First-principles data

polar orthorhombic hafnium oxide (No. 29), Ti_Hf–H_i complex, q = +1, point group C1 | RPBE at r2SCAN's lattice | bond length r(H–O) in the defect centre: 0.984 Å | H...O separation between the hydrogen of the defect and the closest acceptor it points towards: 1.79 Å
rutile GeO2 (P42/mnm), N on O's site next to interstitial H, charge +1, Cs symmetry | DFT (r2SCAN) | bond length r(H–O) in the defect centre: 0.989 Å | H...O separation between the hydrogen of the defect and the closest acceptor it points towards: 1.91 Å | average distance between the defect N atom and 3 neighboring Ge atoms: 1.914 Å | net spin magnetic moment: 1 Bohr magnetons